Relaxed structures from a DFT study of these cases:
- an N dangling bond (backed by three Ga) with Se in place of the N near the interface of SiO2 on the polar faces of Al0.25Ga0.75N
- an N dangling bond (backed by three Ga) near the interface of SiO2 on the polar faces of Al0.25Ga0.75N

They can include metastable forms and reference structures, such as a clean host or a free molecule. Learned potentials proposed many of the starting structures, and made any amorphous part.

A periodic cell (Al20Ga59H5N74O73SeSi33, charge +2), relaxed in HSE06:
265
Lattice="11.4786 0 0 -0.4415 11.4701 0 0.8757 -0.6175 24.9292" pbc="T T T"
Se 4.164 2.654 0.273
N 2.289 8.848 0.414
N 8.534 7.218 0.49
N 4.657 10.992 0.54
N 5.449 7.95 0.644
N 9.397 4.177 0.689
N 3.334 5.808 0.705
N 0.186 6.428 0.692
N 1.817 0.322 0.823
N 7.291 1.911 0.835
N 0.977 3.388 0.824
N 6.334 5.035 0.792
N 7.786 10.339 0.846
N 10.375 1.122 0.921
N 10.719 9.541 0.875
Ga 4.105 9.262 1.209
Ga 6.795 0.096 1.339
Ga 3.684 0.57 1.303
Ga 8.125 5.488 1.332
Ga 1.913 7.092 1.265
Ga 10.32 7.703 1.258
Ga 7.242 8.542 1.32
Al 1.008 10.004 1.31
Al 0.592 1.626 1.445
Ga 9.064 2.396 1.43
Ga 2.57 4.221 1.402
Ga 11.121 4.713 1.364
Al 5.043 6.244 1.425
Ga 6.134 3.271 1.476
Al 9.481 10.854 1.461
N 3.727 0.85 3.215
N 1.988 7.014 3.237
N 10.293 7.714 3.22
N 4.117 9.227 3.199
N 1.112 9.971 3.204
N 6.779 0.104 3.278
N 0.643 1.638 3.298
N 5.931 3.231 3.347
N 2.832 4.001 3.265
N 11.191 4.692 3.287
N 8.069 5.466 3.272
N 5.026 6.242 3.29
N 7.173 8.492 3.253
N 9.453 10.799 3.319
N 8.993 2.418 3.352
Ga 1.948 0.32 3.885
Ga 10.338 1.123 3.946
Ga 4.146 2.653 3.891
Ga 1.038 3.42 3.945
Al 6.341 5 3.94
Al 3.284 5.766 3.912
Ga 0.18 6.485 3.9
Ga 8.534 7.245 3.932
Al 5.443 8.01 3.892
Al 2.398 8.758 3.896
Ga 10.786 9.499 3.885
Ga 7.667 10.289 3.929
Ga 4.592 11.022 3.917
Ga 7.228 1.876 3.97
Ga 9.417 4.213 3.962
N 1.954 0.343 5.808
N 4.129 2.653 5.819
N 6.34 4.977 5.811
N 3.246 5.752 5.792
N 0.202 6.455 5.849
N 5.429 8.036 5.782
N 2.421 8.74 5.803
N 10.789 9.516 5.814
N 10.335 1.119 5.863
N 7.201 1.849 5.886
N 1.018 3.446 5.856
N 9.46 4.22 5.883
N 8.538 7.258 5.861
N 7.633 10.319 5.868
N 4.608 11.017 5.861
Al 1.945 6.983 6.43
Al 6.776 0.095 6.49
Ga 3.712 0.851 6.475
Ga 0.633 1.624 6.483
Ga 8.995 2.4 6.471
Ga 5.905 3.191 6.49
Ga 2.801 3.957 6.455
Al 11.206 4.7 6.466
Ga 8.095 5.471 6.535
Ga 5.025 6.254 6.512
Ga 10.321 7.75 6.484
Ga 7.188 8.519 6.519
Al 4.155 9.262 6.462
Ga 1.071 10.034 6.467
Ga 9.445 10.786 6.462
N 11.204 4.668 8.337
N 1.948 6.962 8.316
N 6.773 0.113 8.373
N 3.688 0.894 8.415
N 0.666 1.58 8.41
N 8.989 2.386 8.375
N 5.875 3.23 8.428
N 2.829 3.919 8.376
N 10.296 7.774 8.414
N 4.193 9.24 8.361
N 1.083 10.099 8.416
N 9.454 10.769 8.384
N 8.05 5.447 8.47
N 5.074 6.25 8.487
N 7.149 8.488 8.466
Al 4.131 2.679 8.949
Ga 2.396 8.761 8.922
Ga 10.324 1.102 8.982
Ga 7.22 1.913 9.031
Ga 1.05 3.391 9.045
Ga 9.433 4.167 9.026
Ga 3.29 5.687 9.037
Ga 0.138 6.465 8.952
Ga 7.673 10.29 9.015
Ga 4.574 11.049 9.034
Al 1.975 0.373 9.056
Al 6.333 4.955 9.142
Ga 8.53 7.244 9.119
Ga 10.794 9.543 9.095
Al 5.436 8.013 9.159
N 4.1 2.729 10.776
N 2.372 8.687 10.846
N 10.313 1.117 10.874
N 9.447 4.107 10.928
N 0.172 6.488 10.867
N 7.71 10.297 10.924
N 2.012 0.391 10.997
N 7.265 1.918 10.972
N 1.006 3.308 10.981
N 3.216 5.724 11.008
N 8.549 7.246 11.05
N 4.544 11.028 11.01
N 6.327 4.933 11.093
N 5.356 8.08 11.138
N 10.845 9.585 11.082
Al 1.89 6.955 11.192
Ga 6.807 0.115 11.526
Ga 3.82 1.008 11.519
Ga 11.21 4.672 11.53
Al 0.562 1.536 11.56
Al 9.037 2.37 11.554
Ga 5.831 3.085 11.582
Al 3.955 9.336 11.649
Ga 1.196 10.054 11.586
Ga 9.448 10.836 11.563
Ga 2.761 3.894 11.652
Ga 8.174 5.409 11.668
Ga 10.347 7.741 11.747
Ga 7.23 8.545 11.689
Ga 4.986 6.217 11.803
O 5.066 1.983 13.028
O 2.682 9.729 13.094
O 11.718 0.921 13.163
O 9.333 2.129 13.24
H 2.816 3.791 13.175
O 6.938 -0.066 13.293
O 11.392 5.146 13.261
H 10.557 7.852 13.265
O 8.705 5.249 13.379
O 7.524 8.921 13.453
O 4.985 6.035 13.625
O 9.082 11.038 13.723
Si 10.309 1.074 13.952
Si 7.494 10.41 14.042
Si 10.09 5.23 14.194
Si 5.199 2.267 14.644
O 3.283 7.686 14.623
Si 3.002 9.263 14.671
O 6.379 3.4 14.778
O 4.378 10.043 14.91
Si 4.149 6.349 14.966
O 3.729 2.711 15.148
O 10.168 3.989 15.219
O 10.094 6.538 15.183
O 3.01 5.223 15.256
O 10.647 1.449 15.482
O 5.6 1.01 15.558
O 6.907 10.471 15.562
O 1.163 3.232 15.692
Si 2.693 3.743 15.828
O 1.864 9.524 15.788
Si 5.36 10.913 15.848
O 7.754 5.563 15.905
Si 11.078 2.942 16.007
Si 7.122 4.051 16.073
O 5.056 6.57 16.334
Si 8.943 6.644 16.292
O 8.612 8.236 16.522
O 10.901 9.605 16.636
O 8.138 2.989 16.743
Si 0.953 9.357 17.127
O 5.931 4.256 17.156
Si 9.454 9.359 17.34
O 4.851 10.575 17.343
O 2.974 3.774 17.402
O 10.629 3.042 17.572
O 8.615 10.722 17.623
Si 5.602 5.756 17.661
O 9.466 6.169 17.754
O 1.094 7.912 17.895
Si 9.077 2.948 18.071
O 1.41 10.502 18.203
O 6.924 6.26 18.51
Si 3.143 4.613 18.744
O 4.4 5.634 18.729
O 9.851 8.879 18.843
Si 5.365 -0.446 18.886
Si 8.466 0.029 18.936
O 8.893 1.571 18.875
Si 8.434 5.752 18.926
O 1.847 5.543 19.002
O 6.89 -0.06 19.129
O 4.483 0.902 19.146
O 8.588 4.143 19.07
Si 1.392 7.067 19.262
Si 1.635 -0.376 19.696
O 2.015 1.191 19.828
O 3.403 3.437 19.826
O 4.441 9.761 19.813
Si 3.489 1.847 20.013
O 2.587 7.84 20.038
Si 9.919 9.824 20.16
O 11.16 10.847 20.16
O 8.917 6.445 20.312
O 11.584 6.902 20.255
O 8.625 10.764 20.258
Si 3.235 9.15 20.703
O 2.129 10.329 20.782
Si 10.197 7.129 21.024
O 10.012 8.711 21.314
O 4.071 1.784 21.545
O 5.986 -0.162 21.96
O 3.589 8.768 22.272
Si 4.935 0.879 22.489
O 10.174 6.506 22.575
O 6.154 8.644 23.063
O 1.675 7.141 23.159
O 5.501 4.129 23.323
O 8.905 4.19 23.317
O 11.578 4.178 23.29
O 10.137 1.919 23.421
O 2.866 4.566 23.392
O 7.46 6.275 23.394
O 4.773 6.559 23.45
Ga 6.044 10.378 23.447
O 3.987 0.022 23.483
O 1.505 0.833 23.514
Si 2.633 8.342 23.52
O 8.205 -0.532 23.601
O 8.684 8.351 23.574
O 10.326 10.344 23.617
O 5.846 1.672 23.683
Ga 1.285 5.462 23.67
Si 9.06 6.806 23.686
O 1.672 9.664 23.684
Si 10.258 3.461 23.807
Ga 7.205 4.376 23.787
Si 4.295 5.054 23.836
Si 6.173 7.288 23.809
Ga 11.227 0.592 23.869
Si 2.516 -0.282 23.996
Si 8.862 9.875 24.015
H 8.197 1.264 24.742
H 1.877 2.759 24.729
H 11.561 9.033 24.787

A periodic cell (Al20Ga59H5N74O73SeSi33), relaxed in HSE06:
265
Lattice="11.4786 0 0 -0.4415 11.4701 0 0.8757 -0.6175 24.9292" pbc="T T T"
Se 4.093 2.729 0.435
N 8.514 7.195 0.489
N 2.304 8.849 0.452
N 4.658 10.995 0.592
N 9.395 4.164 0.696
N 6.289 4.929 0.739
N 0.163 6.453 0.727
N 5.444 7.917 0.687
N 1.895 0.379 0.834
N 3.287 5.79 0.755
N 10.408 1.123 0.942
N 7.288 1.891 0.879
N 0.971 3.423 0.888
N 10.753 9.559 0.859
N 7.808 10.318 0.868
Ga 10.295 7.719 1.242
Ga 4.114 9.254 1.219
Ga 6.808 0.076 1.345
Ga 8.051 5.44 1.252
Ga 1.913 7.077 1.284
Ga 7.232 8.513 1.31
Al 1.045 10.053 1.273
Ga 3.739 0.663 1.374
Al 0.629 1.649 1.45
Ga 9.064 2.389 1.417
Ga 11.115 4.722 1.368
Al 5.04 6.17 1.386
Ga 6.063 3.221 1.529
Ga 2.65 4.127 1.511
Al 9.503 10.856 1.455
N 10.281 7.725 3.224
N 4.116 9.22 3.229
N 1.11 9.987 3.201
N 6.785 0.089 3.304
N 3.736 0.835 3.31
N 0.648 1.644 3.321
N 11.168 4.701 3.31
N 8.046 5.458 3.251
N 5.016 6.221 3.291
N 1.973 7.025 3.274
N 7.168 8.486 3.263
N 9.457 10.799 3.325
N 8.992 2.409 3.36
N 5.933 3.211 3.425
N 2.794 4.026 3.413
Ga 1.95 0.323 3.895
Ga 10.343 1.126 3.933
Ga 4.13 2.662 3.915
Ga 9.392 4.216 3.94
Al 6.333 4.989 3.934
Al 3.272 5.776 3.937
Ga 0.169 6.49 3.892
Ga 8.522 7.228 3.904
Al 5.436 7.99 3.874
Al 2.391 8.767 3.893
Ga 10.792 9.502 3.869
Ga 7.671 10.276 3.917
Ga 4.597 11.007 3.935
Ga 7.23 1.865 3.977
Ga 1.017 3.436 3.97
N 1.945 0.343 5.833
N 6.334 4.979 5.825
N 3.243 5.768 5.832
N 5.426 8.031 5.785
N 2.412 8.746 5.82
N 10.786 9.515 5.817
N 10.331 1.116 5.868
N 7.201 1.84 5.909
N 4.122 2.652 5.865
N 0.997 3.445 5.894
N 9.446 4.218 5.884
N 0.193 6.457 5.864
N 8.532 7.251 5.856
N 7.633 10.312 5.876
N 4.61 11.009 5.894
Al 1.934 6.99 6.433
Ga 9.441 10.784 6.449
Al 6.777 0.088 6.489
Ga 3.709 0.847 6.474
Ga 0.624 1.623 6.483
Ga 8.992 2.399 6.461
Ga 5.902 3.189 6.482
Ga 2.79 3.961 6.45
Al 11.189 4.702 6.463
Ga 8.087 5.469 6.524
Ga 5.022 6.254 6.51
Ga 10.311 7.749 6.467
Ga 7.184 8.512 6.501
Al 4.152 9.256 6.456
Ga 1.064 10.035 6.463
N 11.19 4.67 8.344
N 1.936 6.964 8.333
N 6.769 0.109 8.383
N 3.681 0.888 8.429
N 0.658 1.578 8.422
N 8.986 2.385 8.378
N 5.872 3.229 8.437
N 2.819 3.92 8.386
N 10.284 7.775 8.412
N 4.187 9.233 8.367
N 1.075 10.097 8.425
N 9.448 10.768 8.385
N 8.043 5.446 8.474
N 5.07 6.249 8.499
N 7.142 8.484 8.464
Al 4.124 2.678 8.937
Ga 0.123 6.465 8.941
Ga 2.39 8.764 8.915
Al 1.966 0.371 9.049
Ga 10.317 1.102 8.973
Ga 7.215 1.912 9.019
Ga 1.041 3.392 9.035
Ga 9.423 4.166 9.018
Ga 3.285 5.684 9.027
Ga 7.668 10.284 9.001
Ga 4.569 11.044 9.023
Al 6.327 4.952 9.135
Ga 8.521 7.242 9.106
Ga 10.787 9.54 9.08
Al 5.431 8.01 9.152
N 4.093 2.726 10.772
N 2.367 8.688 10.846
N 10.306 1.116 10.874
N 9.439 4.104 10.927
N 0.162 6.488 10.864
N 7.702 10.292 10.917
N 2 0.388 10.998
N 7.259 1.916 10.968
N 0.998 3.309 10.979
N 3.21 5.723 11.009
N 8.542 7.243 11.045
N 4.537 11.023 11.011
N 6.319 4.931 11.095
N 5.35 8.079 11.14
N 10.836 9.58 11.078
Al 1.884 6.954 11.164
Ga 6.801 0.113 11.512
Ga 3.809 1.002 11.495
Al 9.028 2.368 11.546
Ga 11.203 4.672 11.519
Ga 9.441 10.832 11.54
Al 0.554 1.538 11.551
Ga 5.825 3.081 11.571
Ga 2.754 3.892 11.642
Al 3.948 9.334 11.646
Ga 1.186 10.05 11.575
Ga 8.166 5.406 11.658
Ga 10.339 7.739 11.738
Ga 7.225 8.542 11.678
Ga 4.978 6.216 11.793
O 5.067 1.984 13.025
O 2.663 9.727 13.098
O 11.716 0.943 13.164
O 9.32 2.13 13.236
H 2.81 3.78 13.164
O 6.946 -0.063 13.281
O 11.378 5.141 13.255
H 10.545 7.849 13.257
O 8.691 5.247 13.373
O 7.53 8.921 13.443
O 4.98 6.051 13.62
O 9.086 11.039 13.72
Si 10.302 1.079 13.943
Si 7.501 10.412 14.028
Si 10.077 5.23 14.185
Si 5.195 2.264 14.638
O 3.266 7.689 14.63
Si 2.995 9.269 14.672
O 6.37 3.402 14.776
O 4.384 10.04 14.88
Si 4.134 6.351 14.956
O 3.722 2.705 15.14
O 10.158 3.993 15.215
O 2.993 5.218 15.217
O 10.082 6.54 15.171
O 5.597 1.003 15.548
O 10.632 1.452 15.477
O 6.913 10.471 15.545
O 1.151 3.227 15.676
Si 2.682 3.744 15.808
O 1.879 9.539 15.809
Si 5.364 10.903 15.831
O 7.74 5.574 15.888
Si 11.066 2.943 16.002
Si 7.112 4.062 16.067
O 5.033 6.562 16.328
Si 8.934 6.65 16.284
O 8.623 8.245 16.517
O 10.912 9.619 16.628
O 8.132 3.002 16.732
O 5.92 4.257 17.149
Si 0.958 9.374 17.15
Si 9.465 9.372 17.338
O 4.869 10.531 17.314
O 2.964 3.798 17.374
O 10.618 3.043 17.566
O 8.614 10.729 17.609
Si 5.579 5.753 17.661
O 9.452 6.16 17.737
O 1.083 7.924 17.908
Si 9.063 2.952 18.067
O 1.407 10.524 18.217
O 6.909 6.264 18.488
Si 3.119 4.605 18.74
O 4.378 5.628 18.723
O 9.869 8.899 18.836
Si 8.458 0.023 18.931
O 8.872 1.571 18.857
Si 8.419 5.761 18.919
Si 4.912 10.997 18.86
O 4.461 0.874 19.038
O 1.819 5.534 18.979
O 6.882 -0.079 19.105
O 8.574 4.15 19.059
Si 1.377 7.059 19.276
Si 1.66 -0.384 19.738
O 3.377 3.412 19.784
O 4.421 9.729 19.763
O 2.084 1.162 19.925
Si 3.571 1.83 20.019
O 2.599 7.8 20.026
Si 9.933 9.833 20.168
O 8.632 10.766 20.242
O 11.167 10.864 20.166
O 8.9 6.479 20.277
O 11.566 6.892 20.261
Si 3.255 9.109 20.707
O 2.118 10.254 20.788
Si 10.176 7.121 21.044
O 10.023 8.713 21.307
O 4.351 1.834 21.424
O 5.963 -0.292 21.954
O 3.636 8.697 22.241
Si 5.323 1.086 22.448
O 10.099 6.468 22.556
O 6.538 1.946 23.09
O 6.165 8.617 23.147
O 5.403 4.265 23.243
O 1.607 7.258 23.232
O 11.488 4.284 23.298
O 10.245 1.913 23.41
O 8.8 4.087 23.376
O 2.784 4.659 23.401
O 7.422 6.264 23.395
O 4.186 0.364 23.492
O 1.601 0.872 23.527
Si 2.705 8.36 23.547
Ga 6.035 10.355 23.474
O 8.208 -0.56 23.636
O 4.669 6.635 23.559
O 8.746 8.346 23.581
O 10.35 10.358 23.636
Ga 7.04 3.67 23.662
Ga 1.223 5.543 23.704
Si 8.968 6.762 23.677
O 1.924 9.797 23.687
Si 10.223 3.46 23.805
Si 6.164 7.224 23.837
Ga 11.329 0.589 23.89
Si 4.226 5.091 23.877
Si 2.749 -0.127 23.983
Si 8.885 9.864 24.03
H 8.13 1.248 24.784
H 1.929 2.806 24.797
H 11.575 9.049 24.77

A periodic cell (Al20Ga59H5N74O73SeSi33, charge +1, net moment 1 μB), relaxed in HSE06:
265
Lattice="11.4786 0 0 -0.4415 11.4701 0 0.8757 -0.6175 24.9292" pbc="T T T"
Se 4.133 2.714 0.267
N 2.297 8.847 0.431
N 8.537 7.217 0.504
N 4.657 11.009 0.56
N 9.408 4.183 0.704
N 3.328 5.791 0.735
N 0.188 6.439 0.714
N 5.449 7.951 0.677
N 1.848 0.35 0.828
N 6.33 5.031 0.804
N 10.386 1.129 0.934
N 7.29 1.917 0.851
N 0.987 3.406 0.864
N 10.734 9.554 0.878
N 7.792 10.341 0.851
Ga 4.105 9.284 1.217
Ga 6.796 0.103 1.338
Ga 3.714 0.662 1.308
Ga 8.117 5.479 1.333
Ga 1.928 7.075 1.278
Ga 10.326 7.714 1.26
Ga 7.241 8.543 1.325
Al 1.029 10.029 1.3
Al 0.608 1.641 1.449
Ga 9.06 2.402 1.427
Ga 11.141 4.717 1.378
Al 5.036 6.236 1.435
Ga 6.071 3.253 1.465
Ga 2.663 4.126 1.454
Al 9.488 10.861 1.46
N 3.732 0.856 3.246
N 10.293 7.725 3.229
N 4.118 9.235 3.215
N 1.113 9.984 3.207
N 6.783 0.108 3.288
N 0.645 1.648 3.311
N 11.184 4.703 3.307
N 8.066 5.472 3.282
N 5.021 6.245 3.307
N 1.986 7.026 3.259
N 7.174 8.499 3.264
N 9.454 10.806 3.324
N 8.993 2.423 3.359
N 5.928 3.234 3.36
N 2.815 4.023 3.352
Ga 1.955 0.331 3.884
Ga 10.341 1.132 3.941
Ga 4.139 2.667 3.9
Al 6.337 4.999 3.938
Al 3.276 5.776 3.933
Ga 0.181 6.494 3.903
Ga 8.534 7.25 3.93
Al 5.441 8.014 3.892
Al 2.398 8.769 3.898
Ga 10.791 9.509 3.88
Ga 7.668 10.296 3.927
Ga 4.591 11.03 3.918
Ga 7.224 1.886 3.964
Ga 1.035 3.434 3.96
Ga 9.412 4.219 3.962
N 1.953 0.35 5.817
N 4.129 2.659 5.841
N 6.338 4.983 5.819
N 3.246 5.767 5.818
N 5.43 8.043 5.789
N 2.418 8.749 5.814
N 10.788 9.523 5.818
N 10.334 1.124 5.867
N 7.2 1.854 5.891
N 1.01 3.451 5.878
N 9.456 4.225 5.891
N 0.2 6.463 5.862
N 8.537 7.263 5.866
N 7.633 10.324 5.874
N 4.609 11.022 5.872
Al 1.941 6.993 6.437
Al 6.776 0.101 6.487
Ga 3.712 0.857 6.474
Ga 0.63 1.629 6.483
Ga 8.993 2.405 6.467
Ga 5.904 3.196 6.488
Ga 2.798 3.964 6.454
Al 11.201 4.706 6.469
Ga 8.092 5.476 6.532
Ga 5.025 6.261 6.513
Ga 10.319 7.757 6.481
Ga 7.188 8.525 6.515
Al 4.154 9.269 6.46
Ga 1.069 10.043 6.465
Ga 9.444 10.792 6.458
N 11.199 4.674 8.345
N 1.943 6.969 8.329
N 6.771 0.118 8.377
N 3.685 0.897 8.422
N 0.663 1.583 8.417
N 8.987 2.39 8.378
N 5.875 3.235 8.434
N 2.825 3.924 8.383
N 10.292 7.78 8.418
N 4.191 9.244 8.365
N 1.08 10.104 8.421
N 9.451 10.774 8.387
N 8.047 5.452 8.474
N 5.074 6.256 8.495
N 7.147 8.492 8.469
Al 4.128 2.684 8.944
Ga 2.394 8.77 8.919
Ga 10.321 1.107 8.979
Ga 7.218 1.918 9.027
Ga 1.047 3.396 9.042
Ga 9.429 4.171 9.024
Ga 3.289 5.69 9.033
Ga 0.132 6.47 8.951
Ga 7.671 10.294 9.009
Ga 4.572 11.054 9.029
Al 1.972 0.378 9.054
Al 6.331 4.959 9.139
Ga 8.527 7.249 9.115
Ga 10.792 9.548 9.089
Al 5.434 8.018 9.156
N 4.097 2.732 10.774
N 2.37 8.693 10.844
N 10.31 1.121 10.875
N 9.443 4.109 10.929
N 0.168 6.492 10.87
N 7.706 10.299 10.921
N 2.007 0.394 11
N 7.262 1.921 10.972
N 1.002 3.313 10.982
N 3.214 5.728 11.01
N 8.546 7.248 11.049
N 4.54 11.03 11.011
N 6.323 4.935 11.095
N 5.352 8.083 11.14
N 10.841 9.586 11.082
Al 1.889 6.96 11.177
Ga 6.804 0.117 11.52
Ga 3.816 1.01 11.513
Ga 11.207 4.675 11.526
Al 0.559 1.541 11.557
Al 9.033 2.373 11.552
Ga 5.827 3.086 11.576
Ga 2.758 3.897 11.648
Al 3.951 9.339 11.646
Ga 1.192 10.056 11.583
Ga 9.445 10.837 11.552
Ga 8.17 5.41 11.664
Ga 10.344 7.744 11.746
Ga 7.228 8.547 11.683
Ga 4.982 6.219 11.8
O 5.057 1.978 13.024
O 2.663 9.728 13.093
O 11.716 0.934 13.166
O 9.325 2.13 13.239
H 2.814 3.789 13.17
O 6.942 -0.06 13.288
O 11.38 5.14 13.262
H 10.55 7.853 13.265
O 8.692 5.246 13.378
O 7.525 8.923 13.448
O 4.982 6.032 13.623
O 9.083 11.039 13.722
Si 10.303 1.076 13.948
Si 7.496 10.412 14.035
Si 10.078 5.225 14.191
Si 5.186 2.259 14.639
O 3.271 7.679 14.612
Si 2.994 9.257 14.664
O 6.363 3.394 14.775
O 4.38 10.031 14.879
Si 4.138 6.344 14.959
O 3.715 2.702 15.143
O 10.154 3.986 15.219
O 2.997 5.216 15.239
O 10.082 6.532 15.182
O 5.586 0.998 15.549
O 10.635 1.446 15.481
O 6.905 10.47 15.552
O 1.147 3.228 15.686
Si 2.679 3.739 15.818
O 1.871 9.515 15.796
Si 5.354 10.899 15.831
O 7.738 5.561 15.896
Si 11.063 2.938 16.008
Si 7.106 4.05 16.067
O 5.037 6.563 16.331
Si 8.929 6.638 16.29
O 8.606 8.231 16.518
O 10.904 9.586 16.627
O 8.123 2.988 16.734
O 5.914 4.252 17.149
Si 0.953 9.341 17.134
Si 9.455 9.352 17.333
O 4.842 10.536 17.312
O 2.961 3.778 17.389
O 10.611 3.035 17.571
O 8.62 10.718 17.607
Si 5.582 5.749 17.66
O 9.447 6.157 17.749
O 1.09 7.894 17.897
Si 9.056 2.941 18.067
O 1.401 10.488 18.205
O 6.907 6.254 18.502
Si 3.128 4.595 18.745
O 4.38 5.624 18.726
O 9.849 8.875 18.836
Si 8.452 0.012 18.921
O 8.862 1.56 18.86
Si 8.415 5.747 18.925
Si 4.905 10.983 18.86
O 1.829 5.52 19.005
O 6.877 -0.101 19.094
O 4.465 0.865 19.084
O 8.568 4.136 19.064
Si 1.377 7.047 19.272
Si 1.638 -0.394 19.707
O 2.028 1.168 19.84
O 3.399 3.406 19.8
O 4.409 9.71 19.757
Si 3.513 1.814 20.001
O 2.571 7.809 20.049
O 11.559 6.885 20.249
Si 9.914 9.817 20.158
O 8.619 10.757 20.241
O 11.156 10.838 20.158
O 8.897 6.444 20.304
Si 3.234 9.121 20.707
O 2.122 10.294 20.782
Si 10.178 7.117 21.032
O 10.001 8.703 21.307
O 4.16 1.755 21.486
O 5.919 -0.333 21.876
O 3.597 8.734 22.265
Si 5.065 0.88 22.443
O 10.146 6.49 22.57
O 6.167 8.639 23.116
O 1.645 7.177 23.191
O 5.486 4.162 23.282
O 8.898 4.181 23.343
O 11.565 4.215 23.299
O 6.161 1.62 23.425
O 10.177 1.926 23.428
O 2.857 4.596 23.392
O 7.449 6.259 23.425
Ga 6.04 10.391 23.447
O 4.048 0.099 23.47
O 1.533 0.845 23.517
O 4.752 6.573 23.5
Si 2.65 8.349 23.537
O 8.213 -0.546 23.585
O 8.706 8.342 23.582
O 10.335 10.348 23.627
Ga 1.285 5.483 23.697
Si 9.044 6.789 23.7
O 1.739 9.704 23.696
Si 10.265 3.468 23.823
Ga 7.181 4.308 23.795
Si 6.168 7.276 23.845
Ga 11.26 0.592 23.884
Si 4.288 5.052 23.863
Si 2.591 -0.234 23.993
Si 8.868 9.871 24.016
H 8.154 1.274 24.757
H 1.914 2.78 24.77
H 11.572 9.045 24.79
